DFT results

1. InGaZnO<sub>4</sub> with an amorphous structure, O atom (bonded to 2 In and 1 Ga; 3.01 Å from the defect) at interstitial H (charge -1; as H on metal; nearest metals In at 1.8 Å, Zn at 2.0 Å, Ga at 2.9 Å, Ga at 3.0 Å and Ga at 3.2 Å): HSE06 on r2SCAN geometries (remark: such values missed their lab check; a learned potential made the glass; usually not the lowest form at this charge; includes a lasting rearrangement of the glass) electric quadrupole coupling constant C_Q of the O-17 nucleus 5.83 MHz